First-principles data

Mg3H2Cl4 (I4/mmm), (100) surface, 7.3 Å film
functional: DFT-PBEsol
E$_{vac}$ − E$_{VBM}$: 7.36 eV